Computed values

Formula	Symmetry	System	Functional	Remark	E_f [eV per atom]	experimental value
ScTaFe	Fmmm, No. 69	-	PBE	doubtful: it includes the strain energy of another functional's geometry	0.0	-
Al5Ga3B2As10	R3m	-	PBEsol	doubtful: it includes the strain energy of another functional's geometry	-0.1	-
PbO	Pmn2_1, No. 31	-	r²SCAN+D3(BJ)	doubtful: it includes the strain energy of another functional's geometry	-1.3	PbO (phase not stated): formation enthalpy = -217.32 kJ/mol (298.15 K)
BiSc3Se2S4	-	two-dimensional (2D) nanosheet	PBE+SOC	doubtful: it includes the strain energy of another functional's geometry	-1.4	-
ordered Si1.5Sn0.5C	Cmc2_1, No. 36	-	MACE-MPA-0 (machine-learned potential)	-	0.3	-
ordered Sb2Te2.5Se0.5	Pm, No. 6	-	r²SCAN+D3(BJ)	doubtful: it includes the strain energy of another functional's geometry	-0.1	-
InBGa4Al6Sb12	Cm, No. 8	-	PW91	doubtful: it includes the strain energy of another functional's geometry	-0.1	-
4H(b)-TaSe2	-	-	r²SCAN+D3(BJ)	-	-0.9	-
W3TaMo2B2P2	Pm, No. 6	-	PET-OMAD-S (machine-learned potential)	-	-0.4	-
W3Se5S	-	two-dimensional (2D) nanosheet	PBEsol	-	-0.6	-
HfTiN	Cmmm, No. 65	-	r2SCAN	doubtful: it includes the strain energy of another functional's geometry	-1.4	-
TiWN2	P-6m2, No. 187	-	MACE-MPA-0 (machine-learned potential)	-	-0.9	-
SiC	Cm	-	LDA	doubtful: it includes the strain energy of another functional's geometry	0.6	SiC (3C, F-43m): formation enthalpy = -64 kJ/mol, or -0.332 eV/atom
NbP	I4_1md, No. 109	-	PBE	doubtful: it includes the strain energy of another functional's geometry	-1.0	-
Ru2Rh	C2/c, No. 15	-	PBEsol	doubtful: it includes the strain energy of another functional's geometry	0.0	-
ScVGe2	Pmn2_1, No. 31	-	TPSS	doubtful: it includes the strain energy of another functional's geometry	-0.5	-